Computed values

tetragonal Y-Nb-Ir-Ga compound Y2NbIr4Ga3 [P-4m2]; DFT (r2SCAN); absorption of a small sphere in water (400 to 700 nm) 13 μm²/μm³; absorption of a small sphere in water (700 to 1350 nm) 5.2 μm²/μm³
tetragonal Ti-Ag-Au compound Ti4AgAu [P4/mmm]; DFT (r2SCAN); calculated band gap with spin-orbit coupling 0.00 eV
monoclinic KP2Po [P2_1/m]; r2SCAN+rVV10; volume 29.3 Å³/atom
monoclinic copper tin iodide (Cu2SnI4) [C2/m]; r2SCAN+rVV10; electron mass within layers 0.39 m_e; electron density of states mass 0.92 m_e; effective density of conduction states at 300 K 2.2e+19 per cm³; distance to the next conduction band 0.24 eV; hole mass 1.1 m_e; hole mass within layers 1.2 m_e
rhombohedral Sr-Pt-Cu-Ga compound SrPt2CuGa4 [R-3m]; DFT (r2SCAN) (remark: metallic, and in good metals electrons carry most of the heat); bulk over shear modulus 3.44; longitudinal sound speed 3.48 km/s; transverse sound speed 1.59 km/s; mean sound speed 1.80 km/s; Debye temperature 203 K; minimum lattice thermal conductivity 0.54 W/(m K)
GeN2I2 [C2/m]; r2SCAN+rVV10 shifted to the HSE06 gap; refractive index at 589 nm (perpendicular to the ab plane) 2.40; refractive index at 589 nm (along b) 2.65; refractive index at 589 nm (along a) 2.68
C14H14N4O3S [P21]; r2SCAN+rVV10; electrons per atom (filled shells, N 2p) 3.6; band centre from the valence band top (filled shells, N 2p) -6.25 eV; electrons per atom (filled shells, S 3p) 4.4; band centre from the valence band top (filled shells, S 3p) -1.05 eV
FePd5Cu4 [P4/mmm]; DFT (r2SCAN); electrons per atom (filled shells, Fe 3d) 6.4; band centre from the Fermi level (filled shells, Fe 3d) -3.96 eV; electrons per atom (filled shells, Pd 4d) 9.5; band centre from the Fermi level (filled shells, Pd 4d) -2.84 eV; electrons per atom (filled shells, Cu 3d) 9.8; band centre from the Fermi level (filled shells, Cu 3d) -2.07 eV
monoclinic yttrium selenide (Y5Se) [Cm]; DFT (r2SCAN); nearest neighbours (Y–Se) 2.88 Å; nearest neighbours (Y–Y) 3.40 Å
C26H26O8 [P-1]; r2SCAN+rVV10; gap slope with pressure -167 meV/GPa; calculated gap slope with log volume 1.91 eV; calculated least direct gap slope with log volume 1.48 eV; hydrostatic bulk modulus 11.5 GPa
cubic manganese sulfide (Mn3S4) [Fd-3m]; DFT (r2SCAN); mean Bader charge (Mn) 1.31 e; mean Bader charge (S) -0.99 e
orthorhombic Ca-Mg-Rh-In compound CaMgRhIn3 [Pmma]; DFT (r2SCAN); permittivity at 633 nm (ε1) -0.67; permittivity at 633 nm (ε2) 29
La3Pt [Pnma]; DFT (r2SCAN); reflectance (450 nm) 56 %; reflectance (550 nm) 66 %; reflectance (633 nm) 68 %; reflectance (650 nm) 68 %
rhombohedral Ba-Sr-Pd compound Ba2SrPd9 [R-3m]; DFT (r2SCAN); quadrupole coupling size (Sr) 55.7 MHz; highest NQR line (Sr) 9.29 MHz
monoclinic sodium gallium chromium sulfide (Na3GaCr2S6) [C2/m]; DFT (r2SCAN); band centre from the valence band top (filled shells, S 3p) -2.27 eV
tetragonal Ba-Sc-Mg-Sn compound BaScMgSn2 [I-4m2]; DFT (r2SCAN); colour CIELAB (L*) 71; colour CIELAB (a*) 3; colour CIELAB (b*) -2; colour CIELAB (C*) 4